Simulation summary

* scandium substituted for one silicon atom 2.6 Å beneath the silicon-terminated (011) surface of RhSi with the MnP-type structure, indexed with b < a < c: RPBE on rescaled rev-vdW-DF2 geometries (remark: the same calculation in rev-vdW-DF2 missed its lab check on pure metals) E_f(Sc_Si) with respect to solid Sc and Si 0.19 eV, energy change on moving the impurity to this site from an equivalent site 4.2 Å below the surface -0.87 eV
* vanadium aluminium carbide [P63/mmc, no. 194], Ga diffusing by the vacancy mechanism, substitutional on the Al site, paired with V_Al: r2SCAN meta-GGA local magnetic moment on Ga in the transition state 0 Bohr magnetons, V_rel (saddle point) 0.5 Å^3, closest Ga-V contact in the saddle-point configuration 2.68 angstrom, closest Ga-Al contact in the saddle-point configuration 2.83 angstrom
* diamond cubic elemental silicon, Bi at a substitutional site paired with interstitial C, μ_tot(q = +1) = 0 μB, μ_tot(q = 0) = 1 μB, q = 0 in a metastable atomic configuration: r2SCAN meta-GGA configuration coordinate displacement ΔQ for the +1/0 transition 1.59 amu^½ Å, largest shift in atomic position between the relaxed +1 and 0 charge states 0.25 angstrom
* the reaction Ru(C2H5)Cp(CO)2* + H* → Ru(C2H5)(CO)2* + CpH* on Ru(10-15) precovered with 11.8 H per nm², 1.69 nm² cell: RPBE//rev-vdW-DF2 (remark: only an estimate, as no saddle converged) E_a relative to separately adsorbed reactants 2.28 eV
* gas-phase dissociation AsCl2(OiPr) → AsCl2 + OiPr: r2SCAN-D4//ωB97X-D3(BJ) (remark: not checked against measurements) 0 K bond dissociation energy 3.07 eV
* In-Ga-Zn oxide (amorphous, 2:1:2 metal atomic ratio), O atom (bonded to 3 In and 1 Ga; 2.98 Å from the defect) at an O vacancy holding one H (charge -1; as H on metal; the missing O was bonded to 3 In and 1 Zn; nearest metals In at 1.8 Å, In at 2.2 Å, Zn at 2.2 Å, In at 2.3 Å and Zn at 3.7 Å): LAK on r2SCAN geometries (remark: such values missed their lab check; a learned potential made the glass; it may ionize in a larger cell; metals trap two of the electrons, and in HSE06 such forms are almost never as stable as charge +1) ¹⁷O C_Q -4.02 MHz
* silicon vacancy (V_Si) in the vicinity of the Si(001)-Al2O3 interface, 4.6 Å inside the Si from Si/Al2O3 interface 1 (top (001) face of Si), site with 4 bonds to Si: HSE06 hybrid DFT (remark: one site in one model; a nearby site is lower; a lower state of another sort isn't counted; includes a wider rearrangement of the stack; not converged with the cell's size; this method missed its lab check) effective correlation energy U for defect charge q = +1 0.07 eV, effective correlation energy U for defect charge q = 0 1.23 eV
* CH2CH adsorbed on Si-terminated HfSi(210) (axes b < c < a): rev-vdW-DF2 (remark: this method missed its lab check) ΔE_form (ref. CH4(g) and H2(g)) 1.62 eV
* three-reactant thermal ALD of nickel on the Ni(111) facet, with a Ni(CH2CHCH2)2 dose, then a CH3CH2I dose, then a H2 dose, doses: 10 Pa for 2 s then 100 Pa for 10 s then 100 Pa for 10 s, with 5 s purges: a mean-field microkinetic model on r2SCAN+rVV10//rev-vdW-DF2 (worse than guessing on published processes) (remark: this model missed its lab check; the model has no sink for the precursor's carbon, so any that stays limits growth) lower limit of the ALD temperature window (scanned from 50 to 400 °C) 175 °C
* gaseous Se(NH2)(OtBu)⁻, doublet, anion of: amido(tert-butoxo)selenium: ωB97X-D3(BJ) Se Hirshfeld charge -0.21 e, net Hirshfeld charge on the amido (NH2) group -0.15 e, net Hirshfeld charge on the OtBu ligand -0.64 e, net Hirshfeld spin population at the Se site 0.65, Hirshfeld spin on NH2 0.05, tert-butoxo ligand spin population (Hirshfeld analysis) 0.30
* In-Ga-Zn oxide (amorphous, 5:1:6 metal atomic ratio), O atom (bonded to 1 In and 3 Zn; 2.85 Å from the defect) at interstitial H (charge -1; as a hydroxyl; nearest metals Zn at 2.3 Å, Zn at 2.4 Å, Zn at 2.5 Å, In at 2.5 Å and Zn at 2.8 Å): HSE06 on r2SCAN geometries (remark: such values missed their lab check; a learned potential made the glass; it may ionize in a larger cell; metals trap two of the electrons, and in HSE06 such forms are almost never as stable as charge +1) ¹⁷O C_Q -1.14 MHz
* wurtzite beryllia [P63mc, no. 186], F atom occupying an O lattice site, spin magnetic moments of 0 and 1 μB in charge states -1 and -2, respectively: HISS (remark: one charge is never the lowest (negative U); such barriers missed their lab check, and real ones can be far lower) classical barrier to electron trapping by the defect in charge state -1, from configuration-coordinate curves 0.22 eV, Marcus barrier for electron capture in charge state -1 0.20 eV
* a-InGaZnO4 surface at a coverage of 6.9 OH/nm², band of the O-H stretch of hydrogen-bonded OH bonded to two Zn (one mode per cell) at the reacting site after the step O-SiH3* + H2O → O-SiH2(OH)* + H2 (earlier: SiH3(NiPr2) binds at O-H and loses NiPr2 as HNiPr2), simulation cell of 1.2 nm²: DFT (PBEsol) (remark: not checked against measurements; one small patch, and a learned potential made the glass; the product may have lower forms) absolute IR intensity A per cell (E-field perpendicular to the surface) 61 km/mol
* initially bare 4H-SiC(11-20), after adsorbing 3.7 O per nm², reaction H2O(g) → O(surface) + H2(g), 1.07 nm² cell: HSE06//r2SCAN+rVV10 (remark: r2SCAN+rVV10 missed its lab check on metals; a lower structure may exist; a rebuilt layer, which a real surface needn't reach) integral reaction energy at this coverage, averaged from zero coverage -1.29 eV
* NiSi [Pnma], H-O pair (interstitial H and O off-centre on a vacant Ni site), MnP type structure, 96-site supercell, 2.32 Å apart, sharing no host neighbours, H beside 1 Ni and 1 Si, O beside 3 Si: r2SCAN meta-GGA distance of the oxygen atom from its nominal lattice position 1.13 angstrom
* hafnium orthosilicate [I41/amd, no. 141], F atom occupying an O lattice site paired with a Ti atom occupying a Hf lattice site, ground-state structure at each charge state q: DD-r2SCAN (remark: not checked against measurements) ε(1+/0) − E_v 3.79 eV, pressure coefficient of the energy separation from the VBM up to the (+1/0) level 31 meV/GPa, ∂(E_CBM − ε(+1/0))/∂P -6 meV/GPa
* intact Si–O bond near the interface of amorphous SiO2 on a β-Ga2O3(-201) substrate, 1.7 Å into the amorphous SiO2 from interface 1, total charge 0, reaction: Si-O + a free H atom → Si• + H-O: HISS (remark: one path at one site in one model; the bonds that change differ from those named; an end point may not be fully relaxed; a higher saddle may be missing; more than one step, with one saddle converged; the path dips below its start; the reactants have a lower arrangement; not checked against measurements) ΔE‡ (forward) 1.01 eV
* rutile germanium oxide [P42/mnm, no. 136], Fe atom occupying a Ge lattice site, spin magnetic moments of 3 and 2 μB in charge states +1 and 0, respectively: HISS (remark: such values missed their lab check) photon energy of vertical emission on electron capture at charge +1, if radiative 4.00 eV, vertical optical transition energy for hole ionization at q = +1 1.04 eV
* clean (11-20)-oriented GaN surface, reaction B(C2H5)3(g) → B(C2H5)2* + C2H5* (dissociative adsorption; B(C2H5)2 goes to the N atom and C2H5 to the Ga atom) at two bonded surface atoms (bare Ga and bare N), simulation cell of area 1.14 nm²: r2SCAN+rVV10 (remark: its k-points omit Γ, so the gap may be too wide) vacuum-referenced highest occupied level of the unreacted slab -6.20 eV, lowest unoccupied orbital energy of the unreacted slab on the vacuum scale -3.12 eV
* NH2-, OH- and NH-terminated amorphous Si2N2O (1.7, 3.4 and 3.4 per nm², respectively), F atom (in CF2; bonded to C; one of 2 alike) of reacted CF2 (inserted into a surface Si-N bond), adsorption density 0.85 nm⁻²: PBEsol ΔSCF on r2SCAN+rVV10 geometries (remark: not checked against measurements; one small patch, and a learned potential made the glass; the surface is metastable, as it has a lower form; other products may be lower) F 1s BE shift (reference: F attached to C in CF2 vapor) -4.43 eV
* cleavage of the SiF2-Si back bond (the Si-Si bond) by aqueous OH⁻ and N(CH3)4⁺ on an edge of a ten-atom Si cluster capped with H, representing a Si(100) face, associative mechanism, not the lowest pathway located, 3 additional explicit waters, preformed etchant complex at 1 mol/L: ωB97M-V/SMD//B3LYP-D4 (remark: this method missed its lab check; rough, as a constrained structure stands in for a saddle) effective activation Gibbs energy at 25 °C (maximum rise above the lowest preceding minimum, reactants included) 39.9 kJ mol⁻¹
* titanium digermanide [Fddd, no. 70], cleavage on the (001) plane, C54, lattice parameters b < a < c, interplanar spacing at the cut 2.19 Å, Ti and Ge in the top layer of each surface: RPBE on rescaled r2SCAN geometries (remark: not checked against measurements) unrelaxed work of separation (both surfaces combined) 2.81 J/m², σ_max of the rigid traction–separation curve (estimated at the r²SCAN peak position) 23.5 GPa
* amorphous gallium-zinc oxide (5:1 Ga:Zn), O atom (bonded to 4 Ga; to 3 Ga without the defect; 2.90 Å from the defect) at an O vacancy with one H 2.9 Å away (charge -1; as H on metal; the missing O was bonded to 3 Ga; the metals nearest to the vacant site are Ga at 1.6 Å, Ga at 1.6 Å, Ga at 2.1 Å, Ga at 3.4 Å and Ga at 3.4 Å): r2SCAN meta-GGA (remark: not checked against measurements; a learned potential made the glass; metals trap two of the electrons; without the cell's charged background, about 0.2 eV higher per unit of positive charge; with the core hole its sign may differ) initial-state O 1s core-level shift (CLS) from the mean O binding energy in the defect-free film 0.24 eV, initial-state O 1s core-level binding energy shift relative to the same atom in the defect-free structure -0.01 eV
* In-Ga-Zn oxide (amorphous, 1:1:2 metal atomic ratio), O atom (neighbours Ga at 1.83 Å (which has 3 O), Zn at 1.95 Å (4 O), Zn at 2.09 Å (4 O), In at 2.39 Å (5 O); 2.63 Å from the defect) at an O vacancy with one H 4.0 Å away (charge 0; as H on metal; the missing O was bonded to 2 In and 2 Zn; the metals nearest to the vacant site are Ga at 1.8 Å, In at 2.0 Å, Zn at 2.1 Å, Zn at 2.8 Å and Zn at 3.3 Å): r2SCAN meta-GGA (remark: a learned potential made the glass; this form is never the stable one in HSE06) spin-up minus spin-down s-electron count in the atomic PAW sphere 0.008 electrons, atomic p spin population (PAW sphere) 0.098 electrons